Calculated properties

MnP-type zirconium monotelluride by GGA-PBEsol => density of states within about 0.2 eV of the Fermi level 0.394 states/eV per atom
monoclinic Pt2AuAg(010) (C2/m), 8.4 Å thick by GGA-PBEsol => density of states within about 0.2 eV of the Fermi level 0.804 states/eV per atom